Calculated properties

r2SCAN meta-GGA gives Pd4Ba8Te3S [No. 12] a volume of 38.4 Å³/atom.